Simulation summary

According to r2SCAN, Ta<sub>4</sub>RhAl (I422, tetragonal) (remark: without LO-TO splitting) has a highest optical phonon frequency at Γ of 432 cm^-1. At the PBEsol level, Pb<sub>2</sub>Ti<sub>2</sub>O<sub>5</sub> (P4/mmm, tetragonal) (remark: without LO-TO splitting) shows a highest optical phonon frequency at Γ of 534 cm^-1. At the PET-OMat-S (machine-learned potential) level, AlCoAg<sub>14</sub> (Cmmm, orthorhombic) (remark: without LO-TO splitting) shows a highest optical phonon frequency at Γ of 194 cm^-1. At the rVV10 level, C<sub>10</sub>H<sub>4</sub>Cl<sub>5</sub>NO<sub>2</sub>S (P-1, triclinic) (-3% uniaxial strain along [001], other dimensions held) (remark: without LO-TO splitting) shows a highest optical phonon frequency at Γ of 3129 cm^-1. At the MACE-MPA-0 (machine-learned potential) level, MoFeCo<sub>4</sub>Al<sub>2</sub> (R-3m, rhombohedral) (remark: without LO-TO splitting) shows a highest optical phonon frequency at Γ of 315 cm^-1. At the EAM (force field) level, TaNiCo2 (P4/mmm) (remark: without LO-TO splitting) shows a highest optical phonon frequency at Γ of 288 cm^-1. According to PET-OMat-S (machine-learned potential), Mo<sub>2</sub>Ru<sub>3</sub>Co<sub>3</sub> (Amm2, orthorhombic) (remark: without LO-TO splitting) has a highest optical phonon frequency at Γ of 267 cm^-1. At the rVV10 level, C18Cl12 (C2/c) (remark: without LO-TO splitting) shows a highest optical phonon frequency at Γ of 1493 cm^-1. According to PBEsol, TaNb<sub>2</sub>MoC<sub>4</sub> (Cm, monoclinic) (remark: without LO-TO splitting) has a highest optical phonon frequency at Γ of 689 cm^-1. According to WC, LaIn<sub>3</sub> (Pm-3m, cubic) (remark: without LO-TO splitting) has a highest optical phonon frequency at Γ of 139 cm^-1. According to PET-OMat-S (machine-learned potential), Ti<sub>5</sub>Mn<sub>4</sub>Co (P4/mmm, tetragonal) (remark: without LO-TO splitting) has a highest optical phonon frequency at Γ of 312 cm^-1. According to r2SCAN, Fe<sub>3</sub>ZnCd<sub>2</sub> (P4/mmm, tetragonal) (remark: without LO-TO splitting) has a highest optical phonon frequency at Γ of 243 cm^-1. At the PET-MAD-S 1.6 (machine-learned potential) level, Ta<sub>2</sub>Si<sub>2</sub>CGe<sub>3</sub> (Cmm2, orthorhombic) (remark: without LO-TO splitting) shows a highest optical phonon frequency at Γ of 745 cm^-1. At the PET-OMat-S (machine-learned potential) level, Al<sub>7</sub>PSb<sub>6</sub> (I-4m2, tetragonal) (remark: without LO-TO splitting) shows a highest optical phonon frequency at Γ of 364 cm^-1. At the SevenNet-0 (machine-learned potential) level, TiNi<sub>2</sub>Pd (P4/mmm, tetragonal) (remark: doubtful: it relaxed to a cell whose proportions differ from the given one's by over 8%; without LO-TO splitting) shows a highest optical phonon frequency at Γ of 238 cm^-1. At the PET-OMAD-S (machine-learned potential) level, Ti<sub>5</sub>Al<sub>3</sub>C (P6<sub>3</sub>/mcm, hexagonal) (remark: without LO-TO splitting) shows a highest optical phonon frequency at Γ of 695 cm^-1.